We ran r²SCAN on half-Heusler HfPtGe (space group F-43m) (P = 5 GPa) (remark: without LO-TO splitting) and found that its highest Γ-point phonon frequency is 192 1/cm.
When Sr2CuO3 (space group Immm) (+2.4% (001) biaxial strain) is calculated with GGA-PBEsol (remark: without LO-TO splitting), the highest Γ-point phonon frequency is 512 1/cm.
We ran MACE-MPA-0 (machine-learned potential) on D022 VPt3 (space group I4/mmm) (remark: without LO-TO splitting) and found that its highest Γ-point phonon frequency is 169 1/cm.
When ScIr2Ga (space group Fm-3m) (+2% (110) biaxial strain) is calculated with GGA-PBEsol (remark: without LO-TO splitting), the highest Γ-point phonon frequency is 287 1/cm.
We ran r²SCAN on LaNi2B2C (space group I4/mmm) (remark: without LO-TO splitting) and found that its highest Γ-point phonon frequency is 1256 1/cm.
When LaPtAs (space group I41md) (+3% (110) biaxial strain, out-of-plane dimension fixed) is calculated with GGA-PBEsol (remark: without LO-TO splitting), the highest Γ-point phonon frequency is 206 1/cm.
We ran GGA-PBEsol on ordered Nb2W0.5Mo0.5 (space group P-3m1) (remark: without LO-TO splitting) and found that its highest Γ-point phonon frequency is 252 1/cm.
When Ba2AgO2F (space group R-3m) is calculated with r²SCAN (remark: without LO-TO splitting), the highest Γ-point phonon frequency is 537 1/cm.
When Sc3SeS2 (space group Immm) is calculated with r²SCAN (remark: without LO-TO splitting), the highest Γ-point phonon frequency is 326 1/cm.
When Rb2AuAs (space group Cmcm) is calculated with GGA-PBEsol (remark: without LO-TO splitting), the highest Γ-point phonon frequency is 209 1/cm.
We ran r²SCAN on HgIn4As4Se (space group R3m) (remark: without LO-TO splitting) and found that its highest Γ-point phonon frequency is 224 1/cm.
We ran PET-OMAD-S (machine-learned potential) on orthorhombic TiNiSi (space group Pnma) (remark: without LO-TO splitting) and found that its highest Γ-point phonon frequency is 426 1/cm.
We ran PET-MAD-S 1.6 (machine-learned potential) on FrLuO2 (space group P63/mmc) (remark: without LO-TO splitting) and found that its highest Γ-point phonon frequency is 500 1/cm.
When Eu4Pt (space group P2/m) is calculated with GGA-PBEsol (remark: without LO-TO splitting), the highest Γ-point phonon frequency is 125 1/cm.
When CdLaAuGa (space group F-43m) is calculated with PET-OMat-S (machine-learned potential) (remark: without LO-TO splitting), the highest Γ-point phonon frequency is 134 1/cm.
When MgTi2C (space group R3m) is calculated with HSE12 (remark: without LO-TO splitting), the highest Γ-point phonon frequency is 657 1/cm.
When TiNbZn2 (space group P4/mmm) (+2% uniaxial strain along [100], other dimensions held) is calculated with HSE (remark: without LO-TO splitting), the highest Γ-point phonon frequency is 280 1/cm.
We ran PET-MAD-S 1.6+D3(BJ) (machine-learned potential) on InGaTe3 (space group Cmc21) (+1.5% uniaxial strain along [100]) (remark: without LO-TO splitting) and found that its highest Γ-point phonon frequency is 228 1/cm.
We ran r²SCAN on MgAs2 (space group I4122) (remark: without LO-TO splitting) and found that its highest Γ-point phonon frequency is 287 1/cm.
We ran HSE on ordered AlAs0.2Sb0.8 (space group R3m) (P = 3 GPa) (remark: without LO-TO splitting) and found that its highest Γ-point phonon frequency is 380 1/cm.
When ordered In0.2Ga0.8As0.4Sb0.6 (space group Imm2) is calculated with r²SCAN (remark: without LO-TO splitting), the highest Γ-point phonon frequency is 250 1/cm.
When Mg2PtO4 (space group Cmmm) is calculated with MACE-MPA-0 (machine-learned potential) (remark: without LO-TO splitting), the highest Γ-point phonon frequency is 558 1/cm.
When CoPt2 (space group Immm) is calculated with r²SCAN (remark: without LO-TO splitting), the highest Γ-point phonon frequency is 191 1/cm.
We ran r²SCAN on CaRhO6I (space group P312) (remark: without LO-TO splitting) and found that its highest Γ-point phonon frequency is 673 1/cm.
When C54 TiSi2 is calculated with GGA-PBEsol (remark: without LO-TO splitting), the highest Γ-point phonon frequency is 440 1/cm.
When ordered Mg0.4Cd0.6Se0.6Te0.4 (space group R3m) is calculated with SevenNet-0 (machine-learned potential) (remark: without LO-TO splitting), the highest Γ-point phonon frequency is 283 1/cm.
When TiV2C2 (space group R-3m) is calculated with GGA-PBEsol (remark: without LO-TO splitting), the highest Γ-point phonon frequency is 678 1/cm.
We ran vdW-DF-cx on RbIrS2 (space group R-3m) (remark: without LO-TO splitting) and found that its highest Γ-point phonon frequency is 347 1/cm.
When Sr2AuO4 (space group I4/mmm) is calculated with PBEsol+D3(BJ) (remark: without LO-TO splitting), the highest Γ-point phonon frequency is 690 1/cm.
We ran rev-vdW-DF2 on GaSeH (space group P1) (remark: without LO-TO splitting) and found that its highest Γ-point phonon frequency is 4724 1/cm.
We ran Stillinger-Weber (force field) on ordered Hg0.2Cd0.8S0.2Te0.8 (space group R3m) (+0.8% (0001) biaxial strain) (remark: without LO-TO splitting) and found that its highest Γ-point phonon frequency is 327 1/cm.
When SnPbGe4S2Te4 (space group Cm) (+3% (001) biaxial strain, out-of-plane dimension fixed) is calculated with HSE (remark: without LO-TO splitting), the highest Γ-point phonon frequency is 218 1/cm.